When MgFeSiO<sub>4</sub> olivine is calculated with harmonic phonons in HSE06 (with PBEsol+U's Born charges), the rms vibrational amplitude of magnesium along a single axis at 298 K with the HSE06 hybrid functional is 0.077 Å and the mean vibration frequency ⟨ω⟩ of magnesium atoms at the HSE06 level is 323 cm⁻¹.
When the magnesium iron oxide Mg<sub>3</sub>Fe<sub>2</sub>O<sub>7</sub> [Cmc2<sub>1</sub>] is calculated with harmonic phonons in HSE06 (with PBEsol+U's Born charges), the rms vibrational amplitude of magnesium along a single axis at 298 K with the HSE06 hybrid functional is 0.083 Å and the mean vibration frequency ⟨ω⟩ of magnesium atoms at the HSE06 level is 298 cm⁻¹.